According to MACE-MPA-0 (machine-learned potential), Zr2PdZn2 (space group P4/mbm) (remark: doubtful: it relaxed to a cell whose proportions differ from the given one's by over 8%) has a lowest zone-center optical phonon frequency (negative if imaginary) of -27.81 cm-1.
At the PET-OMAD-S (machine-learned potential) level, Nb5Pd4Au (space group P4/mmm) shows a lowest zone-center optical phonon frequency (negative if imaginary) of 48.67 cm-1.
At the PET-OMAD-S+D3(BJ) (machine-learned potential) level, CaMg2PBi (space group P3m1) shows a lowest zone-center optical phonon frequency (negative if imaginary) of 109.2 cm-1.
At the SevenNet-l3i5+D3(BJ) (machine-learned potential) level, CaSb2F12 (space group C2) shows a lowest zone-center optical phonon frequency (negative if imaginary) of 52.91 cm-1.
According to MEAM (force field), Fe7Co2 (space group P-3m1) has a lowest zone-center optical phonon frequency (negative if imaginary) of 116.4 cm-1.
At the PET-OMat-S (machine-learned potential) level, Cs4RbCuSb2 (space group R-3m) shows a lowest zone-center optical phonon frequency (negative if imaginary) of 25.95 cm-1.
At the PET-OMAD-S (machine-learned potential) level, MoPd5 (space group P-62m) shows a lowest zone-center optical phonon frequency (negative if imaginary) of 113.0 cm-1.
At the PBEsol level, Zr2CoGe (space group P21/m) shows a lowest zone-center optical phonon frequency (negative if imaginary) of 95.27 cm-1.
At the r2SCAN level, Ti5RuFe4 (space group P4/mmm) shows a lowest zone-center optical phonon frequency (negative if imaginary) of 76.82 cm-1.
At the PET-OMat-S (machine-learned potential) level, Ir4Rh4Ni (space group I4/mmm) shows a lowest zone-center optical phonon frequency (negative if imaginary) of 119.6 cm-1.
At the SevenNet-l3i5 (machine-learned potential) level, La2GaTe (space group Cmcm) shows a lowest zone-center optical phonon frequency (negative if imaginary) of 26.66 cm-1.
At the PBEsol level, Sc2Pt3Sn (space group P-3m1) shows a lowest zone-center optical phonon frequency (negative if imaginary) of 12.58 cm-1.
According to SevenNet-0 (machine-learned potential), MgZrSb (space group P4/nmm) has a lowest zone-center optical phonon frequency (negative if imaginary) of 74.73 cm-1.
At the MACE-MPA-0 (machine-learned potential) level, HfTiMoCu (space group P4mm) shows a lowest zone-center optical phonon frequency (negative if imaginary) of 83.47 cm-1.
According to PET-OMAD-S (machine-learned potential), In3P2Sb (space group Cmc21) has a lowest zone-center optical phonon frequency (negative if imaginary) of 16.55 cm-1.
At the PBEsol level, TiNiAl2 (space group P3m1) shows a lowest zone-center optical phonon frequency (negative if imaginary) of 97.92 cm-1.
At the PET-OMat-S (machine-learned potential) level, Zn2WMoN4 (space group P-6m2) shows a lowest zone-center optical phonon frequency (negative if imaginary) of 27.95 cm-1.
According to PET-OMAD-S (machine-learned potential), Y5AuTe4 (space group I4/m) has a lowest zone-center optical phonon frequency (negative if imaginary) of 48.55 cm-1.
According to rVV10, Hf2TiTe6 (space group C2/m) has a lowest zone-center optical phonon frequency (negative if imaginary) of 41.68 cm-1.
According to PBEsol, TaCo6Ge6 (space group P6/mmm) has a lowest zone-center optical phonon frequency (negative if imaginary) of -66.78 cm-1.
At the PET-OMat-S (machine-learned potential) level, TaW2Mo (space group Immm) shows a lowest zone-center optical phonon frequency (negative if imaginary) of 146.3 cm-1.
According to PBEsol, PtAu4Ag4 (space group I4/mmm) has a lowest zone-center optical phonon frequency (negative if imaginary) of 79.19 cm-1.
According to PBEsol, CaZnTeO5 (space group C2/c) has a lowest zone-center optical phonon frequency (negative if imaginary) of 34.11 cm-1.
According to PBEsol, Mg2Rh6C (space group Fm-3m) has a lowest zone-center optical phonon frequency (negative if imaginary) of 106.7 cm-1.
At the SevenNet-0+D3(BJ) (machine-learned potential) level, Hf2ZrTi2S10 (space group C2/m) shows a lowest zone-center optical phonon frequency (negative if imaginary) of 36.49 cm-1.
According to r2SCAN, Y3Pd3Ag2 (space group P63/mcm) has a lowest zone-center optical phonon frequency (negative if imaginary) of 33.67 cm-1.
According to PET-OMat-S (machine-learned potential), Mg2AgGaSe4 (space group I-42m) has a lowest zone-center optical phonon frequency (negative if imaginary) of 44.43 cm-1.
According to PBEsol, Hf5MnRh4 (space group P4/mmm) has a lowest zone-center optical phonon frequency (negative if imaginary) of 38.01 cm-1.
At the PET-OMat-S+D3(BJ) (machine-learned potential) level, Rb4SSe (space group P4/mmm) shows a lowest zone-center optical phonon frequency (negative if imaginary) of 47.53 cm-1.
At the PET-OMat-S (machine-learned potential) level, TiTaMn (space group I4mm) shows a lowest zone-center optical phonon frequency (negative if imaginary) of 173.7 cm-1.
At the PBEsol level, Cu2CdGeS3Te (space group Cm) shows a lowest zone-center optical phonon frequency (negative if imaginary) of 51.75 cm-1.
According to SevenNet-0 (machine-learned potential), Na2HgF4 (space group C2/m) has a lowest zone-center optical phonon frequency (negative if imaginary) of 63.60 cm-1.